Computed values

La-Cu compound LaCu (P6_3/mmc)
functional: DFT (r2SCAN)
B0: 21 GPa

magnesium fluorotitanate (R-3)
functional: DFT (r2SCAN)
B0: 17 GPa

Fe6InGe (iron indium germanide) (P4/mmm)
functional: MACE-MPA-0 (machine-learned potential)
B0: 157 GPa

Pt-Pd-Sn compound Pt3Pd4Sn (C2/m)
functional: PET-OMat-S (machine-learned potential)
B0: 183 GPa